At the PBE level, the (11-20) surface of w-BN (space group P63mc) (5.1 Å film) shows a calculated bandgap energy of 3.92 eV. Measurements on bulk BN (hexagonal (α-BN), P63/mmc) find a band gap of 6.0 eV (approximate).
According to PBE, a neutral O interstitial (O_i) in Li2Sr2Mg2O5 (space group P-3m1) (supercell size: 33 atoms) has a max. displacement of host atoms of 0.680 Å.